1. TiNbB2 (Amm2): DFT (r2SCAN) shear elastic modulus 198 GPa, Young's modulus (Y) 468 GPa
2. Hf15ReO32 (Cm): DFT (r2SCAN) shear elastic modulus 103 GPa, Young's modulus (Y) 270 GPa